Calculated properties

According to DFT-PBEsol, tetragonal Al$_2$CO (#115) (remark: without LO-TO splitting) has a highest phonon wavenumber at q = 0 (without LO–TO splitting) of 797 1/cm.

At the DFT-PBEsol level, NbMoN (Pmn21) (remark: without LO-TO splitting) shows a highest phonon wavenumber at q = 0 (without LO–TO splitting) of 620 1/cm.

At the PET-OMat-S (machine-learned potential) level, trigonal Pt$_2$SiGe$_3$ (#156) (in the unit cell of Sn$_2$SiGe$_3$) (remark: doubtful: a control may not isolate what it is meant to, or may not be quite as described; without LO-TO splitting) shows a highest phonon wavenumber at q = 0 (without LO–TO splitting) of 344 1/cm.

At the DFT-PBEsol level, tetragonal BaZnSiGe$_2$ (#107) (remark: without LO-TO splitting) shows a highest phonon wavenumber at q = 0 (without LO–TO splitting) of 300 1/cm.

At the PET-OMAD-S (machine-learned potential) level, tetragonal KCu$_4$S$_3$ (#123) (remark: without LO-TO splitting) shows a highest phonon wavenumber at q = 0 (without LO–TO splitting) of 288 1/cm.

According to DFT-r2SCAN, orthorhombic Cu$_6$SnWSe$_4$S$_4$ (#44) ((010) plane strained biaxially by +2.4%, remaining dimensions unchanged) (remark: without LO-TO splitting) has a highest phonon wavenumber at q = 0 (without LO–TO splitting) of 427 1/cm.

According to Hartree-Fock, trigonal ordered Rb₀.₅K₂.₅P (P3m1, no. 156) (remark: without LO-TO splitting) has a highest phonon wavenumber at q = 0 (without LO–TO splitting) of 182 1/cm.

According to DFT-PBEsol, rhombohedral Bi$_6$WO$_{12}$ (#148) (under +3% shear between [1$\bar{1}$00] and [11$\bar{2}$0]) (remark: without LO-TO splitting) has a highest phonon wavenumber at q = 0 (without LO–TO splitting) of 784 1/cm.

At the DFT-PBEsol level, monoclinic Ti$_2$Bi$_5$O$_{12}$ (#12) (remark: without LO-TO splitting) shows a highest phonon wavenumber at q = 0 (without LO–TO splitting) of 630 1/cm.

According to DFT-PBEsol, trigonal Ga$_2$AlPAs$_2$ (#156) (+1.5% isotropic strain within the (0001) plane) (remark: without LO-TO splitting) has a highest phonon wavenumber at q = 0 (without LO–TO splitting) of 395 1/cm.

According to PET-OMat-S (machine-learned potential), rhombohedral In$_3$Al$_4$As$_7$ (#160) (remark: without LO-TO splitting) has a highest phonon wavenumber at q = 0 (without LO–TO splitting) of 358 1/cm.

According to PET-MAD-S 1.6 (machine-learned potential), trigonal Ga$_2$SbN$_2$As (#156) (remark: without LO-TO splitting) has a highest phonon wavenumber at q = 0 (without LO–TO splitting) of 547 1/cm.

According to DFT (LDA), tetragonal Sr$_2$ZnSe$_2$F$_2$ (#115) (remark: without LO-TO splitting) has a highest phonon wavenumber at q = 0 (without LO–TO splitting) of 334 1/cm.

According to DFT-HSE06, tetragonal V$_3$Al (#123) ((100) plane strained biaxially by -2.4%, remaining dimensions unchanged) (remark: without LO-TO splitting) has a highest phonon wavenumber at q = 0 (without LO–TO splitting) of 366 1/cm.

At the PET-OMat-S (machine-learned potential) level, cubic MoFeCoSi (#216) (remark: without LO-TO splitting) shows a highest phonon wavenumber at q = 0 (without LO–TO splitting) of 278 1/cm.

According to AM05+U, tetragonal Zn$_2$SiO$_4$ (#121) (remark: without LO-TO splitting) has a highest phonon wavenumber at q = 0 (without LO–TO splitting) of 892 1/cm.